Calculated properties

## Tl2MnSnTe4 (I-42m), (100) surface, 4.2 Å film
HISS results
remark: not the ground state
electron affinity (EA): 4.4 eV

## Cl2CsFHg(0 1 0) slab (P21/m, no. 11), film thickness 9.0 Å
GGA-PBEsol results
remark: doubtful: the cells may differ in a second way, such as a distortion that only some of them made, so their differences needn't come from the stated change
electron affinity (EA): 3.5 eV

## ClRhTe (C2/m, no. 12), two-dimensional crystal, N = 2 layers
LDA results
electron affinity (EA): 4.7 eV

## As4BeCdSn2(1 0 0) slab (I-4, no. 82), film thickness 11.6 Å
HSE results
electron affinity (EA): 3.8 eV

## AlO3Si, (10-10)-oriented slab, around 8 Å in thickness, indices relative to the ordered structure's axes, outermost O exchanged for Te
rVV10 results
electron affinity (EA): 3.0 eV

## ordered Sn0.5Ge0.5Te(0 1 0) slab (Cm, no. 8), film thickness 10.7 Å
optPBE-vdW results
electron affinity (EA): 4.3 eV

## CaO2(1 0 0) slab (Pna21, no. 33), film thickness 10.5 Å
r²SCAN results
electron affinity (EA): 1.2 eV

## InSnCrF6 (P3), sheet, 1 layer
HSEsol results
remark: doubtful
electron affinity (EA): 4.5 eV

## BiO8V2Y(1 0 0) slab (I-4m2, no. 119), film thickness 10.8 Å
HSE results
electron affinity (EA): 3.9 eV

## Al3GaInSb5(0 1 0) slab (Cm, no. 8), film thickness 4.4 Å
HSE03 results
electron affinity (EA): 3.6 eV

## ordered Cd0.8Hg0.2Te(1 0 0) slab (I-4m2, no. 119), film thickness 4.6 Å
r²SCAN results
electron affinity (EA): 3.6 eV

## ordered Ga0.5Al0.5N, (010)-oriented slab, thickness ≈ 8 Å, B substituted for the outermost Ga
HSE results
electron affinity (EA): 3.5 eV

## CoPbO6At (P312), (11-20) surface, 7.8 Å film
r2SCAN+rVV10 results
electron affinity (EA): 5.9 eV

## Br6GeRbSb(11-20) slab (P312, no. 149), film thickness 3.6 Å
HLE16 results
electron affinity (EA): 5.0 eV

## Si (C2/m), (010) surface, 7.7 Å film, hydrogen-capped
rVV10 results
electron affinity (EA): 3.3 eV

## ordered K0.5Li0.5Br(0 1 0) slab (Cmcm, no. 63), film thickness 7.2 Å
GGA-PBEsol results
electron affinity (EA): 2.6 eV

## AlPSiS, sheet
HSE12s results
remark: doubtful
electron affinity (EA): 4.2 eV

## ordered Cd0.5Zn0.5S(0 1 0) slab (Pmc21, no. 26), film thickness 20.6 Å
GGA-PBEsol results
electron affinity (EA): 4.2 eV

## CuAl2AsSe2 (I-4m2), (100) surface, 7.9 Å film
HSE12 results
electron affinity (EA): 4.1 eV

## ordered W0.5Mo0.5S2 (Cmm2, no. 35), two-dimensional crystal, N = 2 layers
HSE06+D3(BJ) results
electron affinity (EA): 4.1 eV

## YBr3, neutral Br vacancy in a sheet, 32-atom cell
HSEsol results
remark: doubtful: the cell's symmetry or starting geometry may have kept it from a lower structure
electron affinity (EA): 3.3 eV

## Br6CdMn2, neutral vacant manganese site in a sheet, 36 atoms/cell
HSE results
electron affinity (EA): 6.6 eV

## As2GaIn5Sb4(1 0 0) slab (C2, no. 5), film thickness 13.4 Å
HISS results
electron affinity (EA): 4.1 eV

## Mo4S5Se5W (Cm, no. 8), two-dimensional crystal, 1-layer-thick film
rev-vdW-DF2 results
remark: doubtful
electron affinity (EA): 4.2 eV

## CrS2 (R3m, no. 160), two-dimensional crystal, N = 3 layers
HSE06+D3 results
remark: doubtful
electron affinity (EA): 4.8 eV

## CaMnOS(1 0 0) slab (Cmc21, no. 36), film thickness 9.4 Å
r2SCAN+rVV10 results
remark: not the ground state
electron affinity (EA): 2.5 eV

## Mg2Zn3SSe4 (Imm2), (010) surface, 8.1 Å film
r²SCAN results
electron affinity (EA): 3.5 eV

## GeP (R-3m, no. 166), two-dimensional crystal, N = 2 layers
MS1 results
electron affinity (EA): 4.5 eV

## MgZn2Te3 (C2221), (110) surface, 11.8 Å film
GGA-PBEsol results
electron affinity (EA): 3.6 eV

## Ag4O5Te(0 0 1) slab (I4/m, no. 87), film thickness 3.9 Å
GGA-PBEsol results
electron affinity (EA): 5.5 eV

## CaNaP(1 1 0) slab (F-43m, no. 216), film thickness 14.2 Å
TASK results
electron affinity (EA): 1.0 eV

## AgAlHg2S4(1 0 0) slab (I-42m, no. 121), film thickness 14.4 Å
LDA results
electron affinity (EA): 5.4 eV